Simulation summary

[r2SCAN] KYbS2 (#166): states at the Fermi level = 0.48 per eV per atom